Formula & Symmetry & System & Theory & Remark & Result \\
\hline
TiMoSi & P3m1 & - & PBEsol & - & formation energy from the elements -0.1 eV/atom \\
ordered Ge₀.₂₅Si₀.₇₅ & R3m & - & HSE06 & - & theoretical band-gap energy 1.1 eV \\
C₆PbSi₃ & R3m & - & rev-vdW-DF2 & - & density ρ 5.390 g/cc; mean distance to the closest neighbouring atom 1.833 angstrom; lattice parameter a 2.805 angstrom; c-axis length 49.32 angstrom; average Pb-site bond length (4 nearest neighbors) 2.633 angstrom \\
C₂Hf₄N₃Zr & Imm2 & (001) biaxial strain, ε∥ = +1%, ε⊥ = 0 & MACE-MPA-0 (machine-learned potential) & - & E_strained − E_unstrained 4.970 meV/atom; half-trace of the in-plane stress tensor (compression negative) 6.434 GPa \\
FeIrNi & Imm2 & - & MACE-MPA-0 (machine-learned potential) & not the ground state & lowest zone-centre optic mode frequency (negative when imaginary) 117.2 cm⁻¹ \\
Ba₃HfO₉Zr₂ & Cmmm & (001) biaxial strain, ε∥ = +3%, ε⊥ = 0 & PET-OMAD-S (machine-learned potential) & - & E_strained − E_unstrained 28.80 meV/atom; half-trace of the in-plane stress tensor (compression negative) 9.798 GPa \\
Sc3AlO6 & Cm & - & MACE-MPA-0+D3(BJ) (machine-learned potential) & - & formation energy from the elements -3.5 eV/atom \\
Be₂BiBr & P3m1 & - & RPBE+D3 & - & mean atomic volume 25 Å^3/atom \\